Calculated properties

crystal, space group, theory, energy above hull [meV/atom], cohesive energy [eV/atom], density [g/cm³], formation energy with spin-orbit coupling [eV/atom]
BiCl₆Cs₂Na, "R3̄, rhombohedral", r2SCAN+rVV10, 0.0, 3.25, 3.78, -1.894